Calculations on a surface Cu atom (bonded to O, and to Cl of the adsorbate; 0.7 Å below the adsorbate-free surface's top heavy atom) beside reacted SiH2Cl2 (split into ClH2Si (on Cu and O) and Cl (on Cu)) on bare Cu2O (111) substrate (coverage 0.81 per nm²) with r2SCAN+rVV10 (remark: another termination may be more stable; the surface is metastable, as it has a lower form; includes a rearrangement of the slab; other products may be lower) yield an internuclear distance of the copper-oxygen bond of 1.86 Å and an interatomic distance of the Cu-Cl bond (substrate to adsorbate) of 2.12 Å.